Computed values

We ran r2SCAN on Ba4Sr2Pd (C2/m) and found that its 5p orbital population per Ba atom (occupied states) is 6.0, its barium 5p band centre (filled states only, Fermi level at zero) is -14.57 eV, its 4d orbital population per Pd atom (occupied states) is 9.7 and its palladium 4d band centre (filled states only, Fermi level at zero) is -3.01 eV.
We ran r2SCAN on RhRu3Y4 (Pmmm, no. 47) and found that its 4d orbital population per Y atom (occupied states) is 2.0, its yttrium 4d band centre (filled states only, Fermi level at zero) is -1.91 eV, its 4d orbital population per Ru atom (occupied states) is 7.5, its ruthenium 4d band centre (filled states only, Fermi level at zero) is -1.44 eV, its 4d orbital population per Rh atom (occupied states) is 8.4 and its rhodium 4d band centre (filled states only, Fermi level at zero) is -2.21 eV.
When Eu2Mo3O10(SeO3)2·H2O (P21/m, no. 11) is calculated with r2SCAN, the 1s orbital population per H atom (occupied states) is 0.4, the hydrogen 1s band centre (filled states only, Fermi level at zero) is -6.92 eV, the 4p orbital population per Se atom (occupied states) is 2.1, the selenium 4p band centre (filled states only, Fermi level at zero) is -4.86 eV, the 2p orbital population per O atom (occupied states) is 4.8 and the oxygen 2p band centre (filled states only, Fermi level at zero) is -3.00 eV.
We ran r2SCAN+rVV10 on Bi2CuS5Ti (Cmc21, no. 36) and found that its 6s orbital population per Bi atom (occupied states) is 1.9, its bismuth 6s band centre (filled states only, Fermi level at zero) is -11.35 eV, its 6p orbital population per Bi atom (occupied states) is 2.3, its 3d orbital population per Cu atom (occupied states) is 9.6, its copper 3d band centre (filled states only, Fermi level at zero) is -3.11 eV and its 3d orbital population per Ti atom (occupied states) is 2.7.
When AgAlCd2O4 (I-42m, no. 121) is calculated with r2SCAN, the 4d orbital population per Ag atom (occupied states) is 9.9, the barycentre of the filled part of the Ag 4d band referenced to the valence band edge E_v is -1.95 eV, the 4d orbital population per Cd atom (occupied states) is 9.9, the barycentre of the filled part of the Cd 4d band referenced to the valence band edge E_v is -7.11 eV, the 3p orbital population per Al atom (occupied states) is 0.8 and the barycentre of the filled part of the Al 3p band referenced to the valence band edge E_v is -3.88 eV.
We ran r2SCAN on AlBaCuPt (R3m, no. 160) and found that its 5p orbital population per Ba atom (occupied states) is 6.0, its barium 5p band centre (filled states only, Fermi level at zero) is -13.97 eV, its 5d orbital population per Pt atom (occupied states) is 9.2, its platinum 5d band centre (filled states only, Fermi level at zero) is -3.51 eV, its 3d orbital population per Cu atom (occupied states) is 9.8 and its copper 3d band centre (filled states only, Fermi level at zero) is -3.06 eV.
When AlCsO4Si (Pna21, no. 33) is calculated with r2SCAN, the 2p orbital population per O atom (occupied states) is 5.2 and the barycentre of the filled part of the O 2p band referenced to the valence band edge E_v is -2.25 eV.
We ran r2SCAN on americium disilicide (I41/amd, no. 141) and found that its 6d orbital population per Am atom (occupied states) is 2.3, its americium 6d band centre (filled states only, Fermi level at zero) is -3.51 eV, its 5f orbital population per Am atom (occupied states) is 6.6, its americium 5f band centre (filled states only, Fermi level at zero) is -0.79 eV, its 3p orbital population per Si atom (occupied states) is 2.7 and its silicon 3p band centre (filled states only, Fermi level at zero) is -3.96 eV.
We ran r2SCAN+rVV10 on C3H9Cl2N5 (P-1, no. 2) and found that its 3p orbital population per Cl atom (occupied states) is 5.7 and its barycentre of the filled part of the Cl 3p band referenced to the valence band edge E_v is -1.54 eV.
We ran r2SCAN on GaGe3Rh4Sr2 (P-4m2, no. 115) and found that its 4d orbital population per Rh atom (occupied states) is 8.5, its rhodium 4d band centre (filled states only, Fermi level at zero) is -2.71 eV, its 4s orbital population per Ga atom (occupied states) is 1.3, its gallium 4s band centre (filled states only, Fermi level at zero) is -6.65 eV, its 4p orbital population per Ga atom (occupied states) is 2.1 and its gallium 4p band centre (filled states only, Fermi level at zero) is -3.30 eV.
We ran r2SCAN on Ba2Ni3CuSi2 (P3m1) and found that its 5p orbital population per Ba atom (occupied states) is 6.0, its barium 5p band centre (filled states only, Fermi level at zero) is -13.94 eV, its 3d orbital population per Ni atom (occupied states) is 9.0, its nickel 3d band centre (filled states only, Fermi level at zero) is -1.87 eV, its 3d orbital population per Cu atom (occupied states) is 9.7 and its copper 3d band centre (filled states only, Fermi level at zero) is -3.54 eV.
When BrCl3K2Pd (Amm2, no. 38) is calculated with r2SCAN+rVV10, the 3p orbital population per K atom (occupied states) is 6.0, the barycentre of the filled part of the K 3p band referenced to the valence band edge E_v is -12.16 eV, the 4d orbital population per Pd atom (occupied states) is 8.8, the barycentre of the filled part of the Pd 4d band referenced to the valence band edge E_v is -1.57 eV, the 4p orbital population per Br atom (occupied states) is 5.5 and the barycentre of the filled part of the Br 4p band referenced to the valence band edge E_v is -1.77 eV.
We ran r2SCAN+U on Cs3F9K2Pu (P-3m1, no. 164) and found that its 5p orbital population per Cs atom (occupied states) is 5.9, its barycentre of the filled part of the Cs 5p band referenced to the valence band edge E_v is -5.82 eV, its 3p orbital population per K atom (occupied states) is 6.0, its barycentre of the filled part of the K 3p band referenced to the valence band edge E_v is -10.03 eV, its 6d orbital population per Pu atom (occupied states) is 1.2 and its barycentre of the filled part of the Pu 6d band referenced to the valence band edge E_v is -3.71 eV.
We ran r2SCAN on PtRhScY (P4mm, no. 99) and found that its 4d orbital population per Y atom (occupied states) is 2.1, its yttrium 4d band centre (filled states only, Fermi level at zero) is -2.87 eV, its 3d orbital population per Sc atom (occupied states) is 1.7, its scandium 3d band centre (filled states only, Fermi level at zero) is -2.87 eV, its 4d orbital population per Rh atom (occupied states) is 8.4 and its rhodium 4d band centre (filled states only, Fermi level at zero) is -2.70 eV.
We ran r2SCAN+U on CaFeLaO6W (P1, no. 1) and found that its 5d orbital population per W atom (occupied states) is 3.2, its barycentre of the filled part of the W 5d band referenced to the valence band edge E_v is -5.48 eV, its 2p orbital population per O atom (occupied states) is 5.0 and its barycentre of the filled part of the O 2p band referenced to the valence band edge E_v is -4.52 eV.
When AuGa4Ni3Y2 (P-4m2, no. 115) is calculated with r2SCAN, the 4d orbital population per Y atom (occupied states) is 2.1, the yttrium 4d band centre (filled states only, Fermi level at zero) is -2.48 eV, the 3d orbital population per Ni atom (occupied states) is 8.9, the nickel 3d band centre (filled states only, Fermi level at zero) is -1.88 eV, the 5d orbital population per Au atom (occupied states) is 9.5 and the gold 5d band centre (filled states only, Fermi level at zero) is -5.45 eV.